An O atom (in O3; bonded to 2 O) of reacted O3 (turned into CH3O3 (with CH3 from the slab, on Si)) on α-cristobalite SiO$_{2}$ (101) with a trimethylsiloxy grafting density of 2.4 nm⁻² and a surface OH density of 2.4 nm⁻² (adsorbed at an areal density of 0.61/nm²) was studied in r²SCAN+rVV10 (remark: one of several forms of this termination; other products may be lower), where its shortest bond length O-O equals 1.41 Å, its longest bond length O-O equals 1.47 Å and its height above the adsorbate-free surface's top heavy atom equals -0.1 Å.